compound, symmetry, system, functional, remark, net magnetization [μB per atom]
Rb2Ni2O3F2, C2/m, -, PBE+U, -, 0.00
CrBr2, C2/m, -, rVV10, not the ground state, 1.33
Mn2Ir4HgGe, R-3m, -3% biaxial strain in the (0001) plane, GGA-PBEsol, -, 1.01
Sc2Co5B4, Pbam, -, GGA-PBE, -, 0.00
FeGa2Te4, P-42m, -, HSE, -, 0.00
Cd3MnO4, Pm-3m, -, GGA-PBEsol, -, 0.00
Co3NiSi2, Amm2, on the lattice of Co3NiAl2, GGA-PBEsol, -, 0.42
Gd3Pt4Ge4, I-43m, -, PBE+U, -, 1.99
K3Mo2OBr10, I4/mmm, -, GGA-PBE, -, 0.19
MgCr2O4, I4_1/amd, "+3% biaxial strain in the (001) plane, other dimensions held", mBJ, -, 0.00
FeCo2Pt4, R-3m, -, GGA-PBEsol, -, 1.12
B2 NiMn, -, -, LDA, -, 2.10